Computed values

## amorphous SiO2 with 4.1 F per nm², full inhibitor layer of aniline (bound by aniline + F* → C6H6N* + HF), 1.45 nm² cell, 3.4 molecules per nm²
r²SCAN+rVV10 results
remark: one patch of a glass that a learned potential made; the full layer is unfavourable at 200 °C and 100 Pa; the slab has a lower form; this layer may not form
largest pinhole diameter after desorption of the least strongly bound molecule: 3.7 Å
van der Waals surface coverage: 0.80
maximum opening diameter: 3.6 Å
average adsorbate height above the surface (to the top atom of each molecule): 4.0 Å

## GeCl4 adsorbate on the clean (110) surface of tungsten, coverage 0.88 per nm², reacted: split into GeCl (on W) and 3 × Cl (on W), 3 Ge-Cl bonds opened
r²SCAN+rVV10 results
remark: this method missed its lab check
reactive adsorption energy from the gas (negative if exothermic): -7.05 eV

## amorphous In-Ga-Zn oxide (In:Ga:Zn = 1:1:4), O atom (neighbours Zn at 1.83 Å (which has 3 O), Zn at 1.92 Å (4 O), In at 2.12 Å (6 O), Zn at 2.50 Å (5 O); 3.26 Å from the defect) at an O vacancy holding one H (charge +1; as H on metal; the missing O was bonded to 1 In and 2 Zn; nearest metals Zn at 1.8 Å, In at 2.0 Å, Zn at 3.0 Å, Zn at 3.1 Å and Ga at 3.1 Å)
HSE06 on r²SCAN geometries results
remark: such values missed their lab check; a learned potential made the glass
¹⁷O C_Q: 3.95 MHz
electric-field-gradient (EFG) asymmetry η: 0.21

## bare Cu(111), Sb atom (bonded to 3 Cl, and to Cu of the surface) of intact adsorbed SbCl3, coverage 1.14 per nm²
r²SCAN+rVV10 results
remark: at best metastable, as a reacted form is lower
minimum bond distance r_min(Sb–Cl): 2.40 Å
d_max(Sb–Cl): 2.45 Å
adsorbate–substrate bond distance d(Sb–Cu): 2.54 Å
Δz above the uppermost heavy atom of the adsorbate-free surface: 2.4 Å

## polar orthorhombic (Pca21) Hf0.5Zr0.5O2 with Ce on 6.25% of the cation sites, on a (111) polar-phase template at -1% epitaxial strain, in its own energetically favored orientation, one Hf15Zr15Ce2O64 quasirandom configuration
r²SCAN+rVV10 results
remark: not checked against measurements
shortest pseudocubic lattice parameter: 5.054 Å
middle pseudocubic lattice parameter: 5.080 Å
longest pseudocubic lattice parameter: 5.241 Å

## β-Si3N4(0001) surface terminated with 6.0 NH2 and 6.0 NH per nm², band of the antisymmetric N-H stretch of hydrogen-bonded NH2 bonded to Hf and Si (one mode per cell) at the reacting site after the step N-H* + Hf(OMe)4 → N-Hf(OMe)3* + MeOH, computational cell 1.5 nm² in area
r²SCAN+rVV10 results
remark: not checked against measurements; the product may have lower forms
IR intensity per cell from the dynamic dipole normal to the surface: 17 km/mol

## MgO in Fm-3m, #225, stretched along [110], otherwise unconstrained
r2SCAN meta-GGA results
remark: past the first instability in r2SCAN
relative change in volume ΔV/V0 under 32.5% tensile strain: 27.0 %

## reaction cyclo[CCHCHCHCHCH]* → cyclo[CCCHCHCHCH]* + H* on Si-terminated Mo3Si(110)
harmonic transition-state theory on rev-vdW-DF2 results
remark: this method missed its lab check on barriers
log₁₀ of the forward rate constant kf (s⁻¹) at 200 °C: 6.4
log₁₀ of the forward rate constant kf (s⁻¹) at 300 °C: 7.7
log₁₀ of the forward rate constant kf (s⁻¹) at 400 °C: 8.5
log10 of the reverse rate constant in s⁻¹ at 300 °C, per site at unit coverages: 9.9

## V_O point defect at the 180° DW on (100) in o-Hf0.5Zr0.5O2 (Pca2_1), with the tetragonal pattern reversed and the polar layers in register, cations ordered in planes that alternate along c, charge 0, defect at (0.25, 0.75, 0.25) of the non-polar parent's cell, 3-fold O site, one defect per 51 Å² of wall, wall moving with oxygen crossing the cation plane
PBEsol on r²SCAN+rVV10 geometries results
remark: not checked against measurements
Eb of the pristine domain wall (same wall area): 0.116 eV

## F-substituted, OH-terminated amorphous InGaZnO4 (rearranged, 0.9 OH nm⁻² replaced), reaction OH(surface) + 1/2 F2(g) → F(surface) + 1/2 O2(g) + 1/2 H2(g), periodic surface cell, 1.16 nm² in area
rev-vdW-DF2//r²SCAN+rVV10 results
remark: not checked against measurements; one patch of a glass that a learned potential made
mean reaction energy between zero coverage and this coverage: -0.64 eV

## gas-phase reaction SiH2I2 + NH3 → SiH2I(NH2) + HI
CCSD(T)//PBE0-D3(BJ) results
enthalpy of reaction at 298 K: 14.8 kJ/mol

## polar orthorhombic (Pca21) Hf0.5Zr0.5O2 with Ca on 6.25% of the cation sites and compensating vacancies on 3.12% of the O sites, (001) film, εxx = εyy = -2%, single SQS cell (Hf15Zr15Ca2O62)
r2SCAN meta-GGA results
remark: not checked against measurements
calculated band gap (counting any defect levels): 4.09 eV

## NH2OH + Si(OH)(NHSiH3)3 reaction yielding Si(OH)(ONH2)(NHSiH3)2 + SiH3(NH2) in water, un-ionized molecules at 1 M in pure water, without explicit solvation
ωB97M-V/C-PCM//B3LYP-D4 results
remark: checked against only a few measurements
free energy of reaction ΔGr (T = 25 °C): -26.3 kJ/mol

## the gas-phase reaction SiMe3(SiH3) → SiMe2(SiH3) + Me
ωB97M-V//PBE0-D3(BJ) results
bond dissociation enthalpy at 298 K: 376.8 kJ/mol
reaction Gibbs free energy at 298 K and 1 bar: 325 kJ/mol
reaction Gibbs free energy at 500 K and 1 bar: 290 kJ/mol
reaction Gibbs free energy at 700 K and 1 bar: 255 kJ/mol

## the gas-phase dissociation Ru(acac)2(CO)⁻ → Ru(acac)(CO) + acac⁻, acac: acetylacetonato
ωB97M-V//ωB97X-D3(BJ) results
remark: not checked against measurements
reaction energy for dissociation at 0 K: 2.06 eV

## cubic BAs in F-43m, P on As's site, neutral, 1e20 defects/cm³
r²SCAN + T-matrix and Boltzmann transport results
remark: this method missed its lab check
κL (300 K, boundary MFP 20 nm): 20.5 W/(m K)
κL (300 K, boundary MFP 100 nm): 63.6 W/(m K)
κL (300 K, boundary MFP 1000 nm): 161 W/(m K)